Computed values

Crystal, Symmetry, Method, Remark, Result
Gd7Ti8O26, P1, r²SCAN+U, -, calculated smallest valence-to-conduction band separation at the same k-point 1.32 eV
Sr2GeO4, P21/c, HSE06 hybrid DFT, -, calculated smallest valence-to-conduction band separation at the same k-point 5.61 eV
Ba6Mg11F34, P-1, HSE06 hybrid DFT, -, calculated smallest valence-to-conduction band separation at the same k-point 9.04 eV
Cu4TiTe4, P-43m, HSE06 hybrid DFT, -, calculated smallest valence-to-conduction band separation at the same k-point 1.73 eV
ordered Hg0.5Cd0.25Zn0.25S, I-42m, HSE06 hybrid DFT, -, calculated smallest valence-to-conduction band separation at the same k-point 1.40 eV
ordered Mg0.4Zn0.6Se0.2S0.8, I-4m2, HSE06 hybrid DFT, -, calculated smallest valence-to-conduction band separation at the same k-point 3.47 eV; ρ_calc 3.46 g cm⁻³; E_hull (compound itself excluded from the hull) 37 meV atom⁻¹
NdMoBO6, P21/c, HSE06 hybrid DFT, 4f levels left out, calculated smallest valence-to-conduction band separation at the same k-point 5.25 eV
InSi3C3N, Pm, HSE06 hybrid DFT, -, calculated smallest valence-to-conduction band separation at the same k-point 3.57 eV; calculated band-gap energy (incl. SOC) 3.17 eV
Ta2Mo2O11, R-3m, HSE06 hybrid DFT, -, calculated smallest valence-to-conduction band separation at the same k-point 4.06 eV; calculated band-gap energy (incl. SOC) 3.94 eV
cubic cadmium peroxide, -, r²SCANh, -, calculated smallest valence-to-conduction band separation at the same k-point 2.88 eV; ρ_calc 6.46 g cm⁻³; E_hull (compound itself excluded from the hull) 185 meV atom⁻¹
YTeSe, C2/m, r²SCAN+rVV10, -, calculated smallest valence-to-conduction band separation at the same k-point 0.58 eV; calculated band-gap energy (incl. SOC) 0.25 eV
calcium-ferrite-type CaGa2O4, Pnma, HSE06 hybrid DFT, -, calculated smallest valence-to-conduction band separation at the same k-point 5.13 eV
fluoborite (Mg3(BO3)F3), -, HSE06 hybrid DFT, -, calculated smallest valence-to-conduction band separation at the same k-point 7.61 eV
MgRu2O6, P42/mnm, HSE06 hybrid DFT, -, calculated smallest valence-to-conduction band separation at the same k-point 1.45 eV
MgBe3Te4, P-43m, HSE06 hybrid DFT, -, calculated smallest valence-to-conduction band separation at the same k-point 2.85 eV
Al2V4O9, P-3c1, HSE06 hybrid DFT, -, calculated smallest valence-to-conduction band separation at the same k-point 2.34 eV